At the HISS level, a near-interface O vacancy complexed with 2 H atoms at GeO₂/Ge(001) (0.4 angstroms inside the GeO₂ (amorphous) from interface 1) (remark: one site in one model; the same calculation in HSE06 missed its lab check) shows a defect level (+2/0) above E_V of germanium of 0.13 eV.